Computed values

unpassivated InAs(110) surface, etch step Br2(g) → Br (on 1 As) + Br (on 1 In) (Br2 breaking its Br-Br bond), 1.57 nm² cell
functional: HSE06-D3(BJ)//r2SCAN+rVV10
remark: not checked against measurements; a barrierless path may exist; the saddle may be that of another motion
ΔE‡ relative to the adsorbed reactants: 0.09 eV
transition-state energy relative to the separated reactants: -0.74 eV
E_a,rev: 1.83 eV

Cl substituting for Ir at the Σ5 (310)[001] symmetric tilt grain boundary in IrAl with the CsCl structure, one solute atom per 0.85 nm²
functional: RPBE
remark: not checked against measurements
lowest segregation energy, referenced to a substitutional site in bulk IrAl (negative values favour segregation): -1.72 eV

HfO2(-111) (monoclinic, hydroxylated, 2.3 terminal OH nm⁻² + 2.3 bridging OH nm⁻²), N atom (in C4H12N2Zr; bonded to 2 C and Zr, and to Hf of the surface) of the adsorbed product of the step O-H* + O-Zr(NMe2)3* → (O)2Zr(NMe2)2* + HNMe2 (earlier: Zr(NMe2)4 binds at O-H and loses NMe2 as HNMe2), coverage 0.76 per nm²
functional: HSE06 ΔSCF on r2SCAN+rVV10 geometries
remark: not checked against measurements; the product may have lower forms
N 1s CLS (reference: N coordinated to 2 C and 1 Zr in a free Zr(NMe2)4 molecule): 0.20 eV

wurtzite CdSe, scandium-on-cadmium substitution, with the pure elements as reservoirs
functional: rev-vdW-DF2 with HSE06 band edges
remark: not checked against measurements
formation energy for E_F in the middle of the band gap: -2.50 eV
q minimizing the formation energy E_f(q) at E_F = E_g/2 above the VBM: 1 e

reaction Ru(chd)(CO)3* → Ru(chd)(CO)2* + CO* on Al-terminated RuAl(100) precovered with 1.2 chd per nm², 1.61 nm² cell, chd: 1,3-cyclohexadiene
functional: harmonic transition-state theory on rev-vdW-DF2
remark: this method missed its lab check on clean surfaces' barriers; the saddle has no imaginary mode on a rigid slab; DFT didn't follow the whole path; may be too fast, as any rise to the separated fragments isn't counted
log10(k_f/s⁻¹) at 200 °C: 2.5
log10(k_f/s⁻¹) at 300 °C: 4.3
log10(k_f/s⁻¹) at 400 °C: 5.5

Rh (Fm-3m), randomly placed Ru atoms on Rh sites, 5.8 per 100 lattice sites
functional: GGA-PBEsol
typical nearest-neighbour Ru–Ru separation: 3.40 angstrom
typical interatomic distance from ruthenium to the closest rhodium atom: 2.64 angstrom
typical nearest-neighbour Rh–Rh separation: 2.66 angstrom

bare InP(110), C atom (in C2H6In; bonded to 3 H and In; C-In 2.23 Å) of reacted InMe3 (split into C2H6In (on In and P) and CH3 (on P)), coverage 0.68 per nm²
functional: PBEsol ΔSCF on r2SCAN+rVV10 geometries
remark: not checked against measurements; other products may be lower
C 1s BE shift relative to C coordinated to 3 H and one In in trimethylindium (TMI) vapor: -1.22 eV

HCl adsorbed on CsCl-type RuSi(110), Ru/Si termination, P precoverage 6.2 nm⁻², 0.97 nm² cell
functional: r2SCAN+rVV10//rev-vdW-DF2
remark: the same calculation in rev-vdW-DF2 missed its lab check on clean surfaces; it binds differently on the clean surface
adsorption energy difference from the bare surface (positive if weaker): 0.03 eV

zinc-blende GeSi (F-43m), Li on Ge's site
functional: HSE
nearest-neighbor Li-Ge distance (charge state +1): 2.49 angstrom
Li off-site displacement, q = +1: 2.28 angstrom
nearest-neighbor Li-Ge distance (charge state 0): 2.50 angstrom
Li off-site displacement, q = 0: 2.26 angstrom

a Si dangling bond (backed by three N) near the interface of Si3N4 on GaN(1-100), 4.5 Å into the amorphous Si3N4 from interface 1, total charge 0, reaction: Si• + H2 → Si-H + H
functional: RPBE
remark: one path at one site in one model; the released atom ends up bonded, not free; not checked against measurements
E_IS relative to neutral DB + H2(g): 0.96 eV
relative energy of the transition state (zero: separated neutral dangling bond and H2 gas molecule): 1.46 eV

the reaction CH3CH2I* → CH2CH2I* + H* on Co(0001)
functional: harmonic transition-state theory on RPBE//rev-vdW-DF2
remark: the path may rise further; only an estimate, as no saddle converged; a reactant or product has no intact minimum; further bonds break past the saddle
log10(k_f/s⁻¹) at 200 °C: 8.0
log10(k_f/s⁻¹) at 300 °C: 8.8
log10(k_f/s⁻¹) at 400 °C: 9.3
log10 of the reactive sticking coefficient at 300 °C: -6.5

beta-Ga2O3, cadmium-on-gallium substitution, in its lowest form at each charge
functional: HSE
remark: not checked against measurements
charge-state transition level (0/−) referenced to the VBM: 0.92 eV
shift per unit pressure of the (0/-1) defect level measured from the valence band edge, E_T − E_V: 11 meV/GPa
pressure coefficient of the energy separation from the (0/-1) level up to the CBM: 35 meV/GPa

reaction MoCp2Cl2(g) + 2 Al(CH3)3(g) → Mo(s) + 2 Al(CH3)2Cl(g) + 2 CpH(g) + 1/2 CH3CCH(g) + 1/2 CH4(g)
functional: ωB97M(2) with measured sublimation enthalpies
remark: the same calculation in ωB97M-V missed its lab check
reaction enthalpy at 298 K: -0.19 eV

Ga3AlP4 (P-43m), Sc on Ga's site, an ordered alloy, with the pure elements as reservoirs
functional: r2SCAN with HSE06 band edges
remark: not checked against measurements
formation energy for E_F in the middle of the band gap: -0.57 eV
q minimizing the formation energy E_f(q) at E_F = E_g/2 above the VBM: 0.00 e

Ru(10-10) bearing 4.4 terrace F per nm², etch step *RuF4 + *F → RuF5(g) (the Ru is an adatom, and takes F from the terrace), 0.92 nm² cell
functional: r2SCAN+rVV10
remark: its electronic state is in doubt; other bonds change too; r2SCAN+rVV10's magnetism here may be an artefact
Bader charge of the reacting F at the TS: -0.60 e

O3 on GaN(0001) with H bonded to the outermost Ga layer, one free Ga site per four, coverage 0.95 per nm², reacted: split into O2H (with H from the surface, on Ga) and OH (with H from the surface, on Ga), 1 O-O bond opened
functional: r2SCAN+rVV10
remark: not checked against measurements; the slab has an unscreened polarization field; other products may be lower
reactive adsorption energy from the gas (negative if exothermic): -7.25 eV

zircon (ZrSiO4), defect pair of a hydrogen interstitial and a lanthanum-on-zirconium substitution, charge +1, spin 1/2, about C1 symmetry, nucleus: H with 1 O at 0.99 Å, part of the defect, 5.44 Å from the atom with the most spin
functional: HSE
remark: this charge is never the stable one
¹H A-tensor principal component of least magnitude: -0.34 MHz
median-magnitude eigenvalue of A(¹H): -0.63 MHz
strongest principal component of the ¹H hyperfine interaction: 0.88 MHz

intermediate in the aqueous cleavage of the Ge-O bond of Ge(GeH3)3-OGeH3 (a cluster model of germanium's native oxide) by HCl, 3 further explicit waters, etchant at 1 mol/L, its parts already together, associative path; at this point: adduct
functional: ωB97M-V/SMD//B3LYP-D4
Wiberg bond index of the Ge–O bond to the leaving group: 0.29
intrinsic atomic orbital partial charge on the central germanium atom: 0.28 e
IAO partial charge of the leaving oxygen atom: -0.81 e
Wiberg bond order of the new Ge–Cl bond: 0.43

zincblende BP (F-43m, No. 216), arsenic interstitial, charge +1, no free-carrier scattering, 1e20 defects/cm³
functional: HSE06 (partly with r2SCAN force constants) + T-matrix and Boltzmann transport
remark: the same calculation in r2SCAN missed its lab check on dopants that give free carriers; from a small supercell, whose images affect the defect strongly
suppression of the phonon thermal conductivity at 300 K: 76 %
additional thermal resistivity at 300 K: 6.0 m K/kW

reaction Si2H6* → 2 SiH3* on Co/Si-terminated CoSi(100) precovered with 0.6 iPr-dad per nm², 1.56 nm² cell, iPr-dad: 1,4-diisopropyl-1,4-diazabutadiene
functional: r2SCAN+rVV10//rev-vdW-DF2
remark: not checked against measurements; it may split as it lands; the energy of spin polarization is rev-vdW-DF2's; the slab's lower magnetic state isn't used
reaction energy relative to isolated adsorbed species, without coadsorbate interactions: -0.65 eV

tin substituting for zinc at the 180-degree domain wall on (21-30) in wurtzite ZnO, an IDB* with a kink every 2½ cells, whose step moves those kinks, charge +2, one defect per 89 Å² of wall
functional: r2SCAN+rVV10
shortest Sn bond length at the most stable site at the domain wall: 1.98 angstrom
Q_B(Sn), lowest-energy site at the wall: 2.44 e
distance from Sn to its nearest bonded neighbor in the preferred domain: 1.97 angstrom
Sn Bader charge in the more stable domain: 2.37 e

freestanding (101)-oriented tetragonal Hf0.5Zr0.5O2 (P42/nmc) thin film with a thickness of 6 cation layers, indexed on a 3.6 × 3.6 × 5.2 Å cell, Hf and Zr in alternate planes, bare, doped with 2 N for O and 1 O vacancy per 45 Å² cell, dopants in the outermost cation layer
functional: r2SCAN+rVV10
remark: this method missed its lab check; the doped film is only metastable; the doped film is only metastable with the dopants in the middle; includes a rearrangement of a face with the dopants in the middle
dopant segregation energy ΔE_seg from the middle of the film (negative when favoured): -0.307 eV per N

quartz (SiO2) (P3221, No. 154), defect pair of a sodium interstitial and an aluminum-on-silicon substitution, charge -1, spin 1/2, about C1 symmetry, nucleus: Si with 4 O at 1.65 to 1.78 Å, with the most spin
functional: r2SCAN on HSE06 geometries
remark: this charge is never the stable one
local spin population from Voronoi analysis: 0.544 electrons

amorphous oxide with a metal composition of In:Ga:Zn = 1:1:2, O atom (bonded to 1 Ga and 3 Zn; 3.73 Å from the defect) at an O vacancy with one H 4.8 Å away (charge -1; as H on metal; the missing O was bonded to 1 In and 2 Zn; the metals nearest to the vacant site are In at 1.4 Å, Zn at 2.0 Å, Zn at 2.5 Å, Zn at 3.1 Å and Zn at 3.3 Å)
functional: r²SCAN
remark: not checked against measurements; a learned potential made the glass; metals trap two of the electrons, and in HSE06 such forms are almost never as stable as charge +1; without the cell's charged background, about 0.2 eV higher per unit of positive charge; with the core hole its sign may differ
O 1s binding energy shift without final-state effects, relative to the O average in the defect-free film: 0.21 eV
initial-state chemical shift of the O 1s XPS binding energy from the same atom's defect-free value: 0.01 eV